MoAl$_{2}$O$_{6}$ (P4$_{2}$/mnm), (001) surface, 17.1 Å film | WC | E$_{vac}$ − E$_{CBM}$: 4.1 eV